{"compound": "BN", "system": "recoiling B atom, hexagonal BN structure, bonded to 3 N, 192-atom cell at 0 K, at r2SCAN+rVV10's lattice, kicked along [1 -0.49 -0.51 -0.02], 31° from pointing at a bonded neighbour, on a line that passes 0.1 Å from the B atom 2.5 Å ahead, one trajectory after a recoil of 67.5 eV", "method": "r2SCAN molecular dynamics", "ΔE_pot at 2.28 fs (relative to the pristine crystal) [eV]": 16.65, "ΔE_pot at 2.97 fs (relative to the pristine crystal) [eV]": 19.05, "ΔE_pot at 4.51 fs (relative to the pristine crystal) [eV]": 15.83, "ΔE_pot at 7.01 fs (relative to the pristine crystal) [eV]": 29.54, "ΔE_pot at 10.26 fs (relative to the pristine crystal) [eV]": 29.51, "ΔE_pot at 15.11 fs (relative to the pristine crystal) [eV]": 35.93}
{"compound": "the reaction AlCl3* → AlCl2* + Cl* on Al-terminated RuAl(100) precovered with 5.6 Cl per nm²", "system": "1.07 nm² cell", "method": "optB88-vdW//rev-vdW-DF2", "remark": "the same calculation in rev-vdW-DF2 missed its lab check on clean surfaces' barriers; the saddle has no imaginary mode on a rigid slab; the search may have missed a lower arrangement of the layer; any barrier to entering the layer is left out", "apparent activation energy relative to the gas-phase reactant [eV]": -1.53}
{"compound": "isolated Cu adatom on Al(111) with 25% Mg in the top layer", "method": "transition-state theory on PBEsol with r2SCAN+rVV10's prefactor", "remark": "not checked against measurements; the added element's arrangement is assumed; the prefactor is assumed, and may be tenfold off", "site-exchange rate per path with a top-layer atom, 25 °C [s⁻¹]": 1.1e+07, "site-exchange rate per path with a top-layer atom, 100 °C [s⁻¹]": 1.4e+08, "site-exchange rate per path with a top-layer atom, 250 °C [s⁻¹]": 2.6e+09, "site-exchange rate per path with a top-layer atom, 400 °C [s⁻¹]": 1.3e+10}
{"compound": "initially clean Ge(100)-p(2×2) (asymmetric dimers) with 0.8 O/nm² added", "system": "recoil ejection of GeO from the surface, kick along the outward normal to the group GeO as a whole with ligands that it shared with its neighbours, which has 2 Ge-Ge and 1 O-Ge bonds to the surface and whose Ge lies 0.07 Å below the highest atom, 1.28 nm² cell at 0 K, one trajectory after a recoil of 5.461 eV", "method": "r2SCAN molecular dynamics", "force on GeO at 201.34 fs (positive back toward the surface) [eV/Å]": 0.28}
{"compound": "Ru substituting for Al at the coincidence interface of NiAl(110) with bcc Ta(110)", "system": "substituting on the most compressed Al site, one solute atom per 0.70 nm², matched at 2:3 surface cells, rotated by 0°, Ta strained by 0.1% and 0.1%", "method": "r2SCAN", "remark": "not checked against measurements; an idealized interface, with no sites tried inside the Ta", "energy change on moving the solute from a substitutional site in bulk NiAl to the segregation site [eV]": 0.06}
{"compound": "a-Ga2O3", "system": "Ga atom (neighbours O at 1.85, 1.87, 1.89 and 2.06 Å; nearest metal Ga at 2.61 Å; 5.06 Å from the defect) at an O vacancy holding one H (charge 0; as H on metal; the missing O was bonded to 3 Ga; nearest metals Ga at 1.5 Å, Ga at 2.0 Å, Ga at 3.0 Å, Ga at 3.2 Å and Ga at 3.3 Å)", "method": "LAK on r2SCAN geometries", "remark": "not checked against measurements; a learned potential made the glass; the isotropic part lacks core polarization; this form is never the stable one in HSE06", "isotropic component of the ⁶⁹Ga hyperfine coupling tensor [MHz]": 1032, "⁶⁹Ga hyperfine tensor principal component with the smallest absolute value [MHz]": 991, "intermediate-magnitude ⁶⁹Ga A-tensor principal component [MHz]": 995, "largest-magnitude principal value of the ⁶⁹Ga hyperfine tensor [MHz]": 1112}
{"compound": "amorphous HfO2 with 6.7 OH per nm²", "system": "C atom (bonded to 3 H and Si; one of 3 alike) of intact adsorbed SiMe3F, coverage 0.84 per nm²", "method": "PBEsol ΔSCF on r2SCAN+rVV10 geometries", "remark": "its lab check passed, but had no case like this; one small patch, and a learned potential made the glass", "BE(C 1s) relative to E_vac of the surface prior to adsorption (single-line experimental calibration) [eV]": 289.27}
{"compound": "SiO2 on fully strained Si0.5Ge0.5(001) (a∥ = a_Si)", "system": "Si dangling bond (backed by two Si and one Ge, a model of the Pb1 centre) near the interface, 1.0 Å into the Si0.5Ge0.5 from interface 1, total charge 0, reaction: Si• + H2O → Si-OH + H", "method": "HSE06 + transition-state theory with a kT/h prefactor", "remark": "one path at one site in one model; the bonds that change differ from those named; the released atom ends up bonded, not free; an end point may not be fully relaxed; the products have a lower arrangement; the end differs between HSE06 and r2SCAN; not checked against measurements", "log10 k_−1 (k_−1 in s⁻¹, reverse step, ZPE-corrected) at 125 °C": -1.3, "log10 k_−1 (k_−1 in s⁻¹, reverse step, ZPE-corrected) at 400 °C": 4.8}
{"compound": "Pb adatom on freestanding h-BN monolayer with one missing hexagonal ring (six atoms)", "system": "where it lands", "method": "r2SCAN+rVV10", "QB(Pb) [e]": 0.82, "Hirshfeld-partitioned spin magnetization on Pb [μB]": 0.00, "N↑ − N↓ [μB]": 0.0, "closest Pb–N distance [Å]": 2.19}
{"compound": "AlAs", "space_group": "F-43m", "system": "arsenic recoil atom, bonded to 4 Al, 144-atom cell at 0 K, kicked about 3° off [111], 68° from pointing at a bonded neighbour, on a line that passes 2.1 Å from the Al atom 4.2 Å ahead, one trajectory after a recoil of 14.3 eV", "method": "r2SCAN molecular dynamics", "distance between the recoiling atom and its original site 675.8 fs into the recoil [Å]": 3.87, "distance between the recoiling atom and its original site 1011.81 fs into the recoil [Å]": 4.07}
{"compound": "F–H bond scission in adsorbed HF on Rh(111) with a F precoverage of 11.9 × 10^14 cm⁻²", "system": "1.01 nm² cell", "method": "rev-vdW-DF2", "remark": "this method missed its lab check on clean surfaces' barriers; the barrier may be too high, as the path starts above the reactants' lowest state; a lower path, on which other bonds change too, may exist; only an estimate, as no saddle converged", "reverse activation energy relative to the separately adsorbed products [eV]": 0.25, "apparent activation energy relative to the gas-phase reactant [eV]": 1.92}
{"compound": "complex of RuH2(O)F2 with BH2F formed when RuH(O)F3 and BH3 exchange ligands in the gas phase", "system": "singlet", "method": "PBE0-D3(BJ)//ωB97X-D3(BJ)", "remark": "not checked against measurements; a species has a lower, rearranged form", "enthalpy at 298 K with respect to the infinitely separated reactants [kJ mol⁻¹]": -203.8}
{"compound": "baddeleyite (ZrO2)", "system": "hafnium at the zirconium position complexed with nitrogen at the oxygen position (Hf_Zr–N_O), charge 0, spin 1/2, on the O site with 3 Zr at a mean 2.09 Å, about C1 symmetry, nucleus: Zr with 6 O at 2.04 to 2.27 Å and 1 N at 2.20 Å, 2.2 Å from the atom with the most spin", "method": "r2SCAN on HSE06 geometries", "remark": "this charge is never the stable one", "quadrupole interaction constant eQV_zz/h for zirconium-91 [MHz]": -28.4, "atomic spin population (Voronoi partitioning) [electrons]": -0.009}
{"compound": "clean InP(110)", "system": "C atom (in C2H6In; bonded to 3 H and In; C-In 2.23 Å) of reacted InMe3 (split into C2H6In (on In and P) and CH3 (on P)), coverage 0.68 per nm²", "method": "r2SCAN ΔSCF on r2SCAN+rVV10 geometries", "remark": "not checked against measurements; other products may be lower", "C 1s binding energy shift with respect to C bound to 3 H and one In in gaseous trimethylindium [eV]": -1.16, "C 1s ΔEi, initial-state part, relative to C bonded to 3 H and In in gaseous TMIn [eV]": 0.85, "relaxation contribution to the C 1s BE shift relative to C bonded to 3 H and In in the free InMe3 molecule [eV]": -2.01}
{"compound": "O diffusion along the coincidence interface of Rh(111) with N-terminated wurtzite AlN(000-1)", "system": "matched at 4:3 surface cells, rotated by 30°, AlN strained by -0.1% and -0.1%", "method": "RPBE", "remark": "the same calculation in r2SCAN missed its lab check; an idealized interface; metastable, as the host can rebuild around the defect", "barrier to interstitial diffusion of O along [-101] [eV]": 0.93, "barrier to interstitial diffusion of O along [1-21] [eV]": 0.93}
{"compound": "(111)-oriented silicon with its outermost atoms capped 1:1 by CH3", "system": "F atom (bonded to Si of the surface) of reacted ClF3 (split into ClF (with no bond to the surface), CH3F (with CH3 from the slab, with no bond to the surface) and F (on Si)), coverage 0.87 per nm²", "method": "r2SCAN on r2SCAN+rVV10 geometries", "remark": "other products may be lower", "ground-state QTAIM charge of F [e]": -0.88, "Bader charge of F with the core hole (hole charge included) [e]": -0.08, "Bader electron gain ΔN of the adsorbate in response to core ionization (overestimates the transferred charge)": 0.14}
{"compound": "a-InGaZnO (In:Ga:Zn = 1:2:1)", "system": "O atom (bonded to 2 In, 1 Ga and 1 Zn; 3.92 Å from the defect) at an O vacancy holding two H (charge +2; as one H on metal and a hydroxyl; the missing O was bonded to 2 Ga and 1 Zn; nearest metals Ga at 1.7 Å, Zn at 2.1 Å, Ga at 2.9 Å, Ga at 3.1 Å and Zn at 3.3 Å)", "method": "LAK on r2SCAN geometries", "remark": "such values missed their lab check; a learned potential made the glass; includes a lasting rearrangement of the glass", "¹⁷O QCC (C_Q) [MHz]": -1.86}
{"compound": "amorphous indium-zinc oxide (1:3 In:Zn)", "system": "O atom (of a hydroxyl; neighbours Zn at 2.02 Å (which has 4 O), Zn at 2.06 Å (4 O), In at 2.20 Å (5 O); H at 0.990 Å; 0.99 Å from the defect) at interstitial H (charge +1; as a hydroxyl; nearest metals Zn at 2.4 Å, Zn at 2.4 Å, Zn at 2.6 Å, Zn at 2.6 Å and In at 2.6 Å)", "method": "LAK ΔSCF on r2SCAN geometries", "remark": "a learned potential made the glass; without the cell's charged background, about 0.2 eV higher per unit of positive charge", "O 1s core-level shift (CLS) from the mean O binding energy in the pristine film [eV]": 2.00}
{"compound": "reaction Ru(C2H5)Cp(CO)2* + O* → Ru(cyclo[CCHCHCHCH])(C2H5)(CO)2* + OH* on Ru(0001) precovered with 7.5 O per nm²", "system": "1.59 nm² cell", "method": "RPBE//rev-vdW-DF2", "remark": "an adsorbed state may be short-lived", "ETS − EIS, with the reactants adsorbed separately as the initial state [eV]": 1.09}
{"compound": "[TiCl2(OH)2(H2O)2]⁻ in aqueous solution", "system": "octahedral, doublet", "method": "ωB97M-V/SMD//B3LYP-D4 with 12 explicit outer waters", "sum of IAO charges on the outer-shell water molecules [e]": -0.15}
{"compound": "NH2/NH3-terminated AlN(0001) (3:1, one ligand on every top Al) after HF adsorption at 2.0 nm⁻²", "system": "reaction HF(g) → HF(surface, split or whole), 1.00 nm² cell", "method": "HSE06//r2SCAN+rVV10", "remark": "not checked against measurements; the polar slab has an unscreened field", "ΔEr averaged over coverage from 0 to this value [eV]": -1.72, "avg. reaction energy, initial coverage 1.0 nm⁻², final coverage as stated [eV]": -1.70}
{"compound": "Ti", "space_group": "P6_3/mmc", "system": "interstitial sulfur (S_i), most stable site, S next to 6 Ti", "method": "r2SCAN", "nearest S–Ti separation [Å]": 2.29, "distance between the S atom and the closest Ti site of the perfect lattice [Å]": 2.05}
{"compound": "V_O + F near the interface of m-HfO2(001) on amorphous SiO2", "system": "5.9 Å into the monoclinic HfO2 from interface 1", "method": "r2SCAN", "remark": "one site in one model; shallow levels aren't counted", "stable charge across the gap of monoclinic HfO2 [e]": 1}
{"compound": "θ-Al2O3", "space_group": "C2/m", "system": "vacant aluminum site complexed with interstitial hydrogen (Va_Al–H_i), charge 0, spin 1, on the Al site with 4 O at a mean 1.77 Å, about C1 symmetry, nucleus: O with 2 Al at 1.90 Å, with the most spin", "method": "HSE06", "¹⁷O HFC principal value Aii (lowest in magnitude) [MHz]": 43.1, "principal component of A(¹⁷O) with the second-largest magnitude [MHz]": 43.8, "oxygen-17 hyperfine interaction tensor eigenvalue farthest from zero [MHz]": -157, "core correction A1c to the ¹⁷O Fermi-contact hyperfine coupling [MHz]": 56.0}